Crystal, System, Method, Remark, Quadrupole coupling constant e²qQ/h of ⁷⁵As [MHz], Spin-up minus spin-down electron count in the atom's Voronoi cell [electrons]
zinc-blende GaAs, "selenium substituting for arsenic next to a gallium-site vacancy, charge 0, spin 1, about Cs symmetry, nucleus: As with 4 Ga at 2.45 to 2.48 Å, 4.09 Å from the atom with the most spin, mean of 2 alike", PBEsol on HSE06 geometries, the ground state is unsure, 10.1, 0.039